When a Zn atom (bonded to 4 O; 2.36 Å from the defect) at interstitial H (charge +1; as a hydroxyl; nearest metals Ga at 2.4 Å, Zn at 2.4 Å, In at 3.1 Å, Ga at 3.3 Å and Ga at 3.3 Å) in low-density a-InGaZnO4 (ρ = 5.24 g/cm³) is calculated with r²SCAN (remark: such values missed their lab check; a learned potential made the glass), the C_Q(⁶⁷Zn) is 33.8 MHz and the EFG tensor asymmetry is 0.05.